Simulation summary

According to HSE06 hybrid DFT, MnCuAg$_{2}$Cl$_{6}$ (R3) has a largest absolute integrated magnetization in any Mn atomic sphere of 4.54 μ_B and a largest absolute integrated magnetization in any Cu atomic sphere of 0.58 μ_B.

According to HSE06 + SOC, Cd$_{2}$GeAs$_{4}$ (Pnma) has an undoped a-axis Seebeck coefficient at 300 K of -617 μV K⁻¹.

At the r2SCAN meta-GGA level, Sn$_{3}$Ir$_{2}$ (C2/c) shows a principal EFG component V$_{zz}$ at the Ir site of 16.3 ×10²¹ V/m², an EFG asymmetry (Ir) of 0.78, an absolute value of eQV_zz/h at the iridium nucleus of 322 MHz and a highest-frequency Ir NQR line of 177 MHz.

At the r²SCAN with HSE06 band edges level, substitutional magnesium on the gallium site in Al$_{3}$GaN$_{4}$ (Pm) (in the growth that favours it most) (remark: further charges may be stable) shows a defect formation enthalpy with the Fermi energy at midgap of 0.66 eV.